[r²SCAN] CsRbPd2Te4 in C2221: calculated smallest direct gap = 0.82 eV
[PBE0] Ag4PbSI4 in P3m1: calculated smallest direct gap = 2.58 eV, crystal density = 5.81 g/cc
[HSE] MgSeO4 in Cmcm: calculated smallest direct gap = 5.48 eV
[HSE] Li5BiO5 in C2/m: calculated smallest direct gap = 3.74 eV, crystal density = 4.69 g/cc
[HSE] KAsS2 in Cc: calculated smallest direct gap = 2.76 eV
[HSE] TlF-I: calculated smallest direct gap = 3.98 eV, calculated energy gap including spin-orbit interaction = 3.65 eV
[r2SCAN+rVV10] Na3CaW4O7N5 in P1: calculated smallest direct gap = 1.34 eV
[HSE] Rb2AlBO4 in F-43m: calculated smallest direct gap = 6.46 eV
[PBE0] α-Li3CrF6: calculated smallest direct gap = 6.91 eV, crystal density = 3.08 g/cc
[HSE] Pb3I2Cl4 in P-3m1: calculated smallest direct gap = 3.33 eV
[HSE] KPHF5 in P4/nmm: calculated smallest direct gap = 9.18 eV
[HSE06+D3] LiZrCl4 in P2/m: calculated smallest direct gap = 1.55 eV, crystal density = 3.12 g/cc, formation energy ΔEcp relative to the most competing phases = 25 meV/atom
[HSE] CsBeAs in P63/mmc: calculated smallest direct gap = 1.38 eV
[HSE] W2MoTe2Se4 in Amm2: calculated smallest direct gap = 1.80 eV
[HSE] Na2BaUOS4 in Pm: calculated smallest direct gap = 1.65 eV
[HSE] BiBr3 in Cmcm: calculated smallest direct gap = 2.91 eV